With HSE06, we obtain for Ge2SeTe (P4/mmm) (remark: doubtful: the k-points may have missed a band edge, or a crossing of bands) a calculated min. direct gap of 0.152 eV.
With rev-vdW-DF2, we obtain for AuHO (P-1) an incompressibility of 49 GPa.